First-principles data

Task: estimate the RPBE result for S substituting for Sc at the Σ3 (112)[1-10] symmetric tilt grain boundary in L12 Al3Sc (0.61 solute atoms per nm²) (remark: not checked against measurements).
Answer: segregation energy at the most favourable site relative to the corresponding bulk Al3Sc site, negative if bound -1.68 eV